amorphous CaMgSi2O6, reaction Ca-O + H2 → Ca-H + H-O of one molecule with one Ca-O bond, at one 2.45 Å bond picked for a low product, with the attacked Ca bonded to 5 O, and the leaving O to 1 Si, 1 Mg and 1 Ca at angles of 98° and 137° to the bond, at the transition state; r2SCAN+rVV10 (remark: a learned potential made the glass; other bonds change too); net Bader charge of the calcium atom under attack: 1.61 e; Bader charge on the leaving O atom: -1.48 e; QTAIM charge of the molecule's attacking H atom: -0.70 e; net atomic charge of the transferred H from Bader analysis: 0.57 e